Computed values

Ga2Hf2O7 (C2/m) by r²SCAN+rVV10 → ΔHf -2.8 eV atom⁻¹
Si5Ge3C2 (No. 8) by LDA → density of states within about 0.2 eV of the Fermi energy 0.067 states/eV per atom
CdZn3S4 (No. 121) by PBEsol → shear modulus (VRH average) 28.84 GPa, E_Hill 76.55 GPa, elastic stiffness constant C11 97.40 GPa, elastic stiffness constant C12 62.44 GPa, elastic stiffness constant C13 62.36 GPa
C4H12Br4FeAs (No. 216), at p = 2 GPa by r²SCAN+D3(BJ) → mean atomic volume 13 A^3/atom